Computed values

Within r2SCAN, PdZn3 [No. 59] is found to have a volume of 13.9 A^3/atom.
Within r2SCAN, Ag2PbS4Si [No. 23] is found to have a me*[001] of 0.52 m_e, a b-axis electron effective mass of 0.58 m_e and an electron effective mass along a of 0.59 m_e.
LuO6Ra2Ru [No. 225] was studied in r2SCAN, where its electric field gradient Vzz at Ru equals 0.03 ×10²¹ V/m², its EFG asymmetry (Ru) equals 0.00, its absolute value of the nuclear quadrupole coupling constant of ruthenium equals 0.332 MHz, its highest zero-field quadrupole resonance frequency of the Ru nuclei equals 0.100 MHz, its electric field gradient Vzz at O equals 6.45 ×10²¹ V/m² and its EFG asymmetry (O) equals 0.02.
Within HSE06, Sr4F9 [I4/mmm] is found to have a size of the largest magnetic moment inside any fluorine atomic sphere of 0.73 μ_B.
Within r2SCAN, Sc4GeSe2 [Cmcm] is found to have a 3d orbital population per Sc atom (occupied states) of 1.9, a mean energy of the filled scandium 3d states measured from the Fermi level of -2.25 eV, a 4s orbital population per Ge atom (occupied states) of 1.5, a mean energy of the filled germanium 4s states measured from the Fermi level of -8.67 eV, a 4p orbital population per Ge atom (occupied states) of 3.5 and a mean energy of the filled germanium 4p states measured from the Fermi level of -2.33 eV.
tetragonal CsI3Sn was studied in r2SCAN+rVV10, where its conduction-band effective mass parallel to the ab plane equals 0.95 m_e and its me*[001] equals 0.049 m_e.
Within r2SCAN+rVV10, AgBr6NaSb [No. 149] is found to have a volume of 30.2 A^3/atom.
Within r2SCAN+rVV10 shifted to the HSE06 gap, NSe2 [No. 1] is found to have a theoretical absorption onset energy minus bandgap of 0.06 eV, an absorption threshold for vertical transitions at α = 10 μm⁻¹ of 2.77 eV and an ideal solar cell efficiency η (thickness L = 0.5 μm, direct absorption) of 26.2 %.